| Formula | System | Functional | Remark | Result |
|---|---|---|---|---|
| rutile GeO2 (P42/mnm) with a 4.17% W fraction on the Ge sublattice (1.5×10²¹ cm⁻³) | periodic array of neutral dopants, at the undoped r2SCAN lattice, site symmetry mmm, no spin-orbit coupling | TASK on r²SCAN geometries | not checked against measurements; another form is close in energy, and other methods may prefer it | computed band-centre energy of the second-lowest majority-spin gap-state band, referenced to the VBM 3.07 eV; computed second-lowest majority-spin in-gap impurity band bottom above the VBM 3.03 eV; computed upper edge of the second-lowest majority-spin in-gap impurity band relative to the VBM 3.11 eV; electron occupancy of the next-to-lowest majority-spin impurity band in the gap 100 %; fraction on the tungsten atom of the second-lowest majority-spin impurity band in the gap 70 %; projected weight on the tungsten dopant's neighbours of the second-lowest majority-spin impurity band in the band gap 19 % |
| cubic BN (F-43m) with Si on 1.56% of the N sites (1.3×10²¹ cm⁻³) | periodic array of neutral dopants, at the undoped r2SCAN lattice, site symmetry 3m, no spin-orbit coupling | LAK on r²SCAN geometries | not checked against measurements; another form is close in energy, and other methods may prefer it | computed band-centre energy of the second-lowest majority-spin gap-state band, referenced to the VBM 1.62 eV; computed second-lowest majority-spin in-gap impurity band bottom above the VBM 1.49 eV; computed upper edge of the second-lowest majority-spin in-gap impurity band relative to the VBM 1.81 eV; electron occupancy of the next-to-lowest majority-spin impurity band in the gap 100 %; fraction on the silicon atom of the second-lowest majority-spin impurity band in the gap 26 %; projected weight on the silicon dopant's neighbours of the second-lowest majority-spin impurity band in the band gap 31 % |
| 1.3×10²¹ cm⁻³ Tl-doped SiC (polytype 4H, P63mc, C-site dopant fraction 2.78%) | periodic array of neutral dopants, site beside 4 Si (hexagonal), at the undoped r2SCAN lattice, site symmetry 3m, no spin-orbit coupling | r²SCAN | not checked against measurements; another form is close in energy, and other methods may prefer it | computed band-centre energy of the second-lowest majority-spin gap-state band, referenced to the VBM 1.48 eV; computed second-lowest majority-spin in-gap impurity band bottom above the VBM 1.25 eV; computed upper edge of the second-lowest majority-spin in-gap impurity band relative to the VBM 2.18 eV; electron occupancy of the next-to-lowest majority-spin impurity band in the gap 97 %; fraction on the thallium atom of the second-lowest majority-spin impurity band in the gap 30 %; projected weight on the thallium dopant's neighbours of the second-lowest majority-spin impurity band in the band gap 25 % |